{"compound": "AuIrPdZn3Zr3", "space_group": "P-6, no. 174", "system": "Mössbauer signal from 197Au nuclei", "method": "r²SCAN", "quadrupole splitting (Au) [mm/s]": 2.02, "field gradient Vzz (Au) [×10²¹ V/m²]": 19.0, "field gradient's asymmetry (Au)": 0.00}
{"compound": "NiPt5Sb", "space_group": "P4/mmm, no. 123", "method": "r2SCAN + spin-orbit coupling", "magnetic anisotropy constant [MJ/m³]": 0.37, "magnetic anisotropy energy [meV per magnetic atom]": 0.26}
{"compound": "P-31m Ta2N(10-10)/P3_121 GaPO4(10-10) junction", "method": "r2SCAN+rVV10", "interface dipole [eV]": 0.30}
{"compound": "AuBa6Ir2", "space_group": "P-31m, no. 162", "system": "Mössbauer signal from 193Ir nuclei", "method": "r²SCAN", "quadrupole splitting (Ir) [mm/s]": -0.68, "field gradient Vzz (Ir) [×10²¹ V/m²]": -4.42, "field gradient's asymmetry (Ir)": 0.00}
{"compound": "1L-PbI2/NiSi2(110) interface", "method": "r2SCAN+rVV10 with HSE06 band edges", "remark": "this method failed a lab check: a barrier's change between two contacts, against spectra", "electron barrier [eV]": 0.179}
{"compound": "EuGe2HfO7", "space_group": "C2, no. 5", "method": "r²SCAN", "spin polarisation at Fermi level [%]": 99}
{"compound": "AgPS4", "space_group": "P-1", "method": "r2SCAN+rVV10 shifted to the HSE06 gap", "direct absorption at 589 nm [per μm]": 18}
{"compound": "B2GeRh5Sc2", "space_group": "P4/mbm, no. 127", "method": "r2SCAN + spin-orbit coupling", "remark": "The undoped crystal's own electrons and holes change the coefficient by 10 μV/K or more up to 10²¹ per cm³ at 300 K, up to 10²¹ at 600 K and up to 10²¹ at 900 K, and the second set's often at heavier doping and lower temperature too. Those values, of which some even have their sign reversed, hang on the overlap, and on giving electrons and holes the same relaxation time. r2SCAN can close a real gap. HSE06 gives these bands no gap", "undoped Seebeck coefficient with scattering by density of states (300 K) [μV/K]": 0, "undoped Seebeck coefficient with scattering by density of states (600 K) [μV/K]": -7}
{"compound": "Al2AuGaLa", "space_group": "Imm2, no. 44", "method": "r²SCAN", "quadrupole coupling size (Au) [MHz]": 25.1, "highest NQR line (Au) [MHz]": 14.5}
{"compound": "Na2O12P4Sr", "space_group": "P4/nbm, no. 125", "system": "at 300 K", "method": "r²SCAN", "four phonon percent of heat carrying phonons scattering": 26}
{"compound": "AuBaSi", "space_group": "P2_13, no. 198", "method": "r²SCAN", "quadrupole coupling size (Au) [MHz]": 555, "highest NQR line (Au) [MHz]": 278}
{"compound": "Co3La2", "space_group": "Immm, no. 71", "method": "r2SCAN + spin-orbit coupling", "magnetic anisotropy constant [MJ/m³]": 0.26, "magnetic anisotropy energy [meV per magnetic atom]": 0.055}
{"compound": "AsCu3S4", "space_group": "I-42m, no. 121", "system": "S antisite on the As site", "method": "HSE06", "remark": "further charges may be stable", "transition level above valence band (0/-1) [eV]": 0.51, "transition level below conduction band (0/-1) [eV]": 0.21}
{"compound": "F8FeH2Na2", "space_group": "C2/m, no. 12", "method": "r2SCAN + spin-orbit coupling", "orbital moments (spins along [−0.78 0 1], Fe) [μB]": -0.007, "orbital moments (spins along b, Fe) [μB]": 0.011}
{"compound": "ThOs4As12", "space_group": "Im-3", "system": "at 600 K", "method": "r²SCAN", "lattice thermal conductivity [W/(m K)]": 2.8, "lattice thermal conductivity in 100 nm grains [W/(m K)]": 2.1, "lattice thermal diffusivity [mm²/s]": 1.3, "heat capacity weighted anharmonic linewidth percent of frequency": 1.7}
{"compound": "Co4Hf4Si7", "space_group": "I4/mmm, no. 139", "method": "r²SCAN", "lowest plasmon [eV]": 20.11, "width of hyperbolic range [eV]": 0.00}